Simulation summary

Within r2SCAN+U, PbCrO3 (Pm-3m) is found to have a mean atoms-in-molecules (AIM) charge on Pb of 1.50 e, a mean atoms-in-molecules (AIM) charge on Cr of 2.04 e and a mean atoms-in-molecules (AIM) charge on O of -1.18 e. Within DFT-r2SCAN, sodium strontium vanadium oxide (Na2SrV2O7) (R32) is found to have an average volume per atom of 18.4 A^3/atom. C7H10Al3FNO12P3 (P-1) was studied in r2SCAN+rVV10, where its elastic modulus c44 equals 21.7 GPa, its elastic modulus c55 equals 23.0 GPa, its elastic modulus c66 equals 20.2 GPa, its elastic modulus c14 equals 5.7 GPa, its elastic modulus c15 equals -7.1 GPa and its elastic modulus c16 equals 6.4 GPa. Within r2SCAN+rVV10, cadmium sulfide (CdS) (R3m) is found to have an effective mass of holes in the a–b plane of 1.1 m₀ and a c-axis hole effective mass of 1.5 m₀. When CdS (phase not stated) is measured, the hole mass is 0.7 m_e (in the basal plane, 4.2 K). When CdS (wurtzite, P63mc) is measured, the hole mass is 0.81 m_e (along c, B valence band). Within DFT-r2SCAN, PTe2O7 (Pca2_1) is found to have a 3p orbital population per P atom (occupied states) of 1.0, an occupied P 3p band center relative to the valence band maximum of -5.75 eV, a 5s orbital population per Te atom (occupied states) of 1.4, an occupied Te 5s band center relative to the valence band maximum of -8.85 eV, a 5p orbital population per Te atom (occupied states) of 1.7 and an occupied Te 5p band center relative to the valence band maximum of -5.57 eV. VFeZn intermetallic (I4mm) was studied in DFT-r2SCAN, where its ⟨ε_2^inter⟩ (800–2500 nm) equals 25. Within DFT-r2SCAN, ruthenium niobium germanide (Ru2NbGe) (I4/mmm) is found to have a Fermi-level density of states of 0.41 per eV per atom. Within r2SCAN+rVV10, GdPuSe2 (R-3m) is found to have an abs(m_spin) on Gd (SOC) of 7.01 μ_B, an abs(m_spin) on Pu (SOC) of 4.91 μ_B and a net spin magnetic moment including spin–orbit interaction of 1.62 μB per formula unit. Mg14CuBi intermetallic (P-6m2) was studied in DFT-r2SCAN, where its average volume per atom equals 22.0 A^3/atom. lanthanum platinum arsenide (La3Pt4As4) (Immm) was studied in DFT-r2SCAN, where its mean atoms-in-molecules (AIM) charge on La equals 1.66 e, its mean atoms-in-molecules (AIM) charge on Pt equals -0.85 e and its mean atoms-in-molecules (AIM) charge on As equals -0.39 e. Within r2SCAN+U shifted to the HSE06 gap, radium manganese oxide (Ra3MnO5) (I4/mcm) is found to have a calculated absorption onset relative to the band gap of 0.03 eV, a direct optical absorption onset E_onset at 10 μm⁻¹ of 3.68 eV, a direct absorption coefficient at 589 nm of 0.00 per μm and an ideal solar cell efficiency for a 0.5 μm thick absorber with direct absorption only of 7.6 %. Within DFT-r2SCAN, CaScAgIn intermetallic (F-43m) is found to have a reflectivity for light of wavelength 450 nm of 40 %, a reflectivity for light of wavelength 550 nm of 43 %, a reflectivity for light of wavelength 633 nm of 46 % and a reflectivity for light of wavelength 650 nm of 47 %. Within r2SCAN shifted to the HSE06 gap, cesium mercury zinc hydride (Cs2HgZn2H6) (P-1) is found to have a static refractive index n(0) of 1.83, an ε_∞ of 3.36, a refractive index at a wavelength of 589 nm of 1.90, a long-wavelength Δn of 0.067, a Δn(589 nm) of 0.077 and an Abbe value of 16. erbium palladium phosphide (ErPdP) (Pnma) was studied in DFT-r2SCAN, where its mean atoms-in-molecules (AIM) charge on Er equals 1.67 e, its mean atoms-in-molecules (AIM) charge on Pd equals -0.49 e and its mean atoms-in-molecules (AIM) charge on P equals -1.18 e. ZnGa4Al2 intermetallic (P2_1/m) was studied in DFT-r2SCAN, where its abs. cross section per particle volume (small sphere in water, 400–700 nm) equals 3.9 μm²/μm³ and its abs. cross section per particle volume (small sphere in water, 700–1350 nm) equals 1.1 μm²/μm³. cesium silver aluminum antimonide (Cs2AgAlSb2) (Ibam) was studied in DFT-HSE06, where its calculated band gap E_g equals 0.67 eV.